## amorphous SiO2 surface with an OH density of 4.1 nm⁻², reaction O-H* + MoCl5 → O-MoCl4* + HCl at a full inhibitor layer of (3-aminopropyl)triethoxysilane (bound by APTES + H* → SiC7H18NO2* + C2H6O; 1.4 per nm²), supercell area 1.45 nm², p_gas = 10 Pa
transition-state theory on optB88-vdW//r2SCAN+rVV10 results
remark: not checked against measurements; an unconfirmed saddle; one patch of a glass that a learned potential made; the separated products may be too high; the slab has a lower form; with estimated vibrations
log10 of the net rate per site in s⁻¹, ignoring competing reactions (250 °C): -2.1
log10 of the net rate per site in s⁻¹, ignoring competing reactions (400 °C): -2.0
log10 of the net rate per site in s⁻¹, ignoring competing reactions (550 °C): -1.9